First-principles data

| Compound | Functional | Remark | Forward activation barrier from the adsorbed reactant [eV] | Saddle-point energy with respect to the gaseous reactant [eV] |
|---|---|---|---|---|
| surface reaction CH$_{3}$CH$_{2}$I_ads → CH$_{3}$CHI_ads + H_ads on single-crystal Cu(111) | optB88-vdW//rev-vdW-DF2 | the same calculation in rev-vdW-DF2 missed its lab check | 1.59 | 0.87 |